Simulation summary

Q: What does PBEsol give for VCrNi8 (P4/m)?
A: The volume is 10.6 Å^3/atom.

Q: What does rigid-ion Morse (force field) give for Ba3MgO4 (barium magnesium oxide) (Pmmm, #47)?
A: The volume is 18.1 Å^3/atom.

Q: What does PBEsol give for YScAlN3 (yttrium scandium aluminum nitride) (P3m1, #156) (uniaxially strained by -1% along [0001])?
A: The volume is 11.2 Å^3/atom.

Q: What does LDA give for MgCd4S2Se3 (R3m, #160)?
A: The volume is 25.9 Å^3/atom.

Task: estimate the r2SCAN result for Li7O2Cl3 (I4/mmm) (at 1.5 GPa).
Answer: volume 12.1 Å^3/atom

Task: estimate the HSE06 result for LuScCu2O2Te2 (P4mm, #99).
Answer: volume 17.5 Å^3/atom

Q: What does r2SCAN give for Rb4HCl2Br (P2/m, #10)?
A: The volume is 36.1 Å^3/atom.

Task: estimate the HSE06 result for HfRuNiSi2 (I-4m2).
Answer: volume 14.2 Å^3/atom

Task: estimate the TM result for KGaSnS4 (potassium gallium tin sulfide) (I-4, #82) ((001) in-plane biaxial strain of +1.5%).
Answer: volume 27.2 Å^3/atom

Q: What does LDA give for GaAlInB2N5 (Cm, #8)?
A: The volume is 9.2 Å^3/atom.

Task: estimate the r2SCAN result for Cd5ZnS5Se (P3m1, #156).
Answer: volume 25.0 Å^3/atom

Task: estimate the OFR2 result for SnSiO4 (Cmmm).
Answer: volume 9.9 Å^3/atom